DFT results

DFT-LDA run on P21/c monoclinic phase of HfO2 with Nd dopants at 12.5% of cation sites and charge-neutralizing O vacancies at 3.12% of sites, zero stress, one Hf28Nd4O62 special quasirandom structure (SQS) (remark: not checked against measurements) finished: mean optical permittivity = 4.90